First-principles data

With r2SCAN+rVV10, we obtain for a free-standing (100) film of 8 cation layers cut from tetragonal (P42/nmc) ZrO2 (indexed on a 3.6 × 3.6 × 5.2 Å cell, with 3 × (O replaced by 2 F) on each face per 37 Å² cell) (remark: not checked against measurements; it may have no barrier to the lower form; only metastable) an effective coordination number in cation layer 1 (counted from the face with the higher vacuum level) of 5.6, an effective coordination number in cation layer 2 (counted from the face with the higher vacuum level) of 6.7, an effective coordination number in cation layer 3 (counted from the face with the higher vacuum level) of 6.5, an effective coordination number in cation layer 4 (counted from the face with the higher vacuum level) of 6.6, an effective coordination number in cation layer 5 (counted from the face with the higher vacuum level) of 6.8 and an effective coordination number in cation layer 6 (counted from the face with the higher vacuum level) of 7.1.

With r2SCAN+rVV10, we obtain for a t-HfO₂ (001) slab in vacuum (P42/nmc, 6 cation layers) (hkl in the 3.6 × 3.6 × 5.2 Å cell setting, NH-for-O substitution at 2 per 25 Å² on each face) (remark: not checked against measurements; it may have no barrier to the lower form; only metastable) an effective coordination number in cation layer 1 (counted from the surface, mean of both faces) of 5.0, an effective coordination number in cation layer 2 (counted from the surface, mean of both faces) of 6.3 and an effective coordination number in cation layer 3 (counted from the surface, mean of both faces) of 6.5.